* LaPd$_9$Zr$_2$ in No. 123: r2SCAN (remark: metallic, and in good metals electrons carry most of the heat) electronic thermal conductivity by Wiedemann Franz at 300 K 110 W/(m K), bulk over shear modulus 2.20, longitudinal sound speed 4.89 km/s, transverse sound speed 2.60 km/s, mean sound speed 2.91 km/s, Debye temperature 338 K, minimum lattice thermal conductivity 0.86 W/(m K)
* BPt$_6$Y$_2$Zn in No. 166: r2SCAN resistivity times mean free path along worst axis 22.4 ×10⁻¹⁶ Ω m²
* GaMgPd in No. 62: r2SCAN quadrupole coupling size (Pd) 46.1 MHz, highest NQR line (Pd) 13.0 MHz, field gradient Vzz (Ga) -5.41 ×10²¹ V/m², field gradient's asymmetry (Ga) 0.80, quadrupole coupling size (Ga) 22.4 MHz, highest NQR line (Ga) 12.3 MHz
* AgGa$_{12}$Mg$_3$ in No. 123: r2SCAN interband ε2 (3 eV) 8.1, interband ε2 (5 eV) 2.0
* Au$_3$RbTl$_4$ in No. 123: r2SCAN width of hyperbolic range 0.00 eV, mean interband ε2 from 800 to 2500 nm 25
* C2H6MnO6P2 in P-1: r2SCAN+rVV10 elastic constant (C44) 16.7 GPa, elastic constant (C55) 29.9 GPa, elastic constant (C66) 31.9 GPa, elastic constant (C14) -3.2 GPa, elastic constant (C15) -6.2 GPa, elastic constant (C16) -8.0 GPa
* GaS$_3$Y$_4$ in No. 139: r2SCAN mean Bader charge (Y) 1.73 e, mean Bader charge (Ga) -2.03 e, mean Bader charge (S) -1.63 e
* Nb$_2$O$_6$SrTa$_2$ in No. 123: r2SCAN absorption of a small sphere in water (400 to 700 nm) 16 μm²/μm³, absorption of a small sphere in water (700 to 1350 nm) 6.9 μm²/μm³
* Cs$_2$F$_6$MnRb in No. 87: r2SCAN+U formation energy -3.00 eV/atom
* BaYS2 in R-3m: r2SCAN+rVV10 interband ε2 (0.5 eV) 6.9, interband ε2 (0.75 eV) 2.8, interband ε2 (1 eV) 1.6, interband ε2 (1.25 eV) 1.0, interband ε2 (1.5 eV) 0.67, interband ε2 (2 eV) 0.44
* O$_8$PtSrV$_2$ in No. 164: r2SCAN shear modulus 20.6 GPa, Young's modulus 57.0 GPa, Poisson ratio 0.39, density 4.78 g/cm³, hydrostatic bulk modulus 81.7 GPa, universal anisotropy index 5.3
* MoO$_6$Sc$_3$ in No. 148: r2SCAN+U shifted to the HSE06 gap refractive index at long wavelengths 2.14, electronic permittivity 4.58, refractive index at 589 nm 2.21, birefringence at long wavelengths 0.008, birefringence at 589 nm 0.013, Abbe number 22
* Se$_2$SrY in No. 166: r2SCAN+rVV10 daylight through a 10 nm film 89 %, width of hyperbolic range 0.00 eV, mean interband ε2 from 800 to 2500 nm 3.4
* MnPtZn4 in Cmmm: r2SCAN states at the Fermi level 0.28 per eV per atom
* KSb4O6I in P6/mmm: r2SCAN electron density of states mass 1.3 m_e, effective density of conduction states at 300 K 3.5e+19 per cm³, distance to the next conduction band 0.00 eV, hole mass 0.89 m_e, hole density of states mass 2.2 m_e, effective density of valence states at 300 K 8.3e+19 per cm³
* B$_5$Ru$_3$Sr$_2$ in No. 5: r2SCAN interband ε2 (0.5 eV) 20, interband ε2 (0.75 eV) 23, interband ε2 (1 eV) 18, interband ε2 (1.25 eV) 15, interband ε2 (1.5 eV) 12, interband ε2 (2 eV) 12
* LaPdZn in No. 194: r2SCAN states at the Fermi level 0.61 per eV per atom
* F$_{12}$P$_2$Ra in No. 1: r2SCAN+rVV10 electron mass within layers 0.57 m_e, electron density of states mass 0.64 m_e, effective density of conduction states at 300 K 1.3e+19 per cm³, distance to the next conduction band 1.54 eV, hole mass 19 m_e, hole mass within layers 13 m_e
* CaGa$_2$Pt in No. 63: r2SCAN elastic constant (C11) 164 GPa, elastic constant (C12) 57.4 GPa, elastic constant (C13) 89.6 GPa, elastic constant (C22) 95.4 GPa, elastic constant (C23) 27.3 GPa, elastic constant (C33) 98.0 GPa
* ordered Ta$_{0.5}$Nb$_{0.5}$ in No. 11: r2SCAN electrons per atom (filled shells, Ta 5d) 3.9, band centre from the Fermi level (filled shells, Ta 5d) -1.71 eV, electrons per atom (filled shells, Nb 4d) 4.3, band centre from the Fermi level (filled shells, Nb 4d) -1.66 eV
* BaIrPdAs2 in I-4m2: r2SCAN (remark: elastically unstable) elastic constant (C11) 124 GPa, elastic constant (C12) 34.2 GPa, elastic constant (C13) 60.6 GPa, elastic constant (C33) 91.4 GPa, elastic constant (C44) 22.3 GPa, elastic constant (C66) -17.0 GPa
* Cl$_6$CoLi$_2$Mn in No. 146: r2SCAN+U nearest neighbours (Co–Cl) 2.43 Å, nearest neighbours (Li–Cl) 2.47 Å, nearest neighbours (Mn–Cl) 2.50 Å
* ordered Ba$_{0.5}$Sr$_{1.5}$Pt in No. 12: r2SCAN+rVV10 elastic constant (C11) 27.9 GPa, elastic constant (C12) 16.3 GPa, elastic constant (C13) 14.4 GPa, elastic constant (C22) 40.0 GPa, elastic constant (C23) 13.4 GPa, elastic constant (C33) 31.8 GPa
* Bi$_2$FrMg$_4$Sb in No. 123: r2SCAN+rVV10 energy above hull 0.0 meV/atom, density 5.43 g/cm³, formation energy with spin-orbit coupling -0.520 eV/atom